Calculated properties

When a Br atom (no bond to the surface; accepting 2 H bonds from N) of reacted HBr (split into Br (with no bond to the surface) and H (on N)) on NH2-functionalized α-cristobalite SiO2(101) (4.9 groups/nm²) (coverage 0.61 per nm²) is calculated with r2SCAN+rVV10 (remark: one of several forms of this termination; the surface is metastable, as it has a lower form; other products may be lower), the minimum H···A hydrogen-bond distance with this atom as acceptor A and N as donor is 2.01 Å and the vertical offset Δz from the highest non-H atom of the pre-adsorption surface is 1.6 Å.

When a Cl atom (no bond to the surface; accepting 3 H bonds from O) of reacted ZrCl4 (split into Cl3Zr (on O) and Cl (with no bond to the surface)) on OH–Si(111) with 100% coverage of the atop sites (coverage 0.87 per nm²) is calculated with r2SCAN+rVV10 (remark: an idealized termination; other products may be lower), the minimum H···A hydrogen-bond distance with this atom as acceptor A and O as donor is 1.74 Å and the vertical offset Δz from the highest non-H atom of the pre-adsorption surface is 1.3 Å.

We ran r2SCAN+rVV10 on a Br atom (no bond to the surface; accepting 2 H bonds from N) of reacted HBr (split into Br (with no bond to the surface) and H (on N)) on amorphous Si3N4 with 4.3 F and 4.3 NH per nm² (coverage 0.86 per nm²) (remark: one small patch, and a learned potential made the glass; the surface is metastable, as it has a lower form; other products may be lower) and found that its minimum H···A hydrogen-bond distance with this atom as acceptor A and N as donor is 1.98 Å and its vertical offset Δz from the highest non-H atom of the pre-adsorption surface is 0.8 Å.